TaGe [P2_13, #198] / DFT-HSE06 (remark: doubtful: it includes the strain energy of another functional's geometry) / ΔE_f -0.39 eV/atom
Ga6NiCa [P4/mmm, #123], neutral Ga vacancy (9-fold site), simulation box of 32 atoms / DFT-r2SCAN / N(E) within ~0.4 eV of E_F 0.293 states/eV per atom